Simulation summary

| compound | case | theory | remark | energy with the rutile-structured bulk (P42/mnm) taken as zero [meV per cation] | energy of the parent bulk crystal relative to bulk rutile (P42/mnm) [meV per cation] |
|---|---|---|---|---|---|
| a free-standing (001) film of 10 cation layers cut from brookite (Pbca) TiO2 | indexed on a 9.2 × 5.4 × 5.1 Å cell, bare | LDA on r²SCAN+rVV10 geometries | not checked against measurements; these methods wrongly put other TiO2 phases below rutile | 174.5 | -31.7 |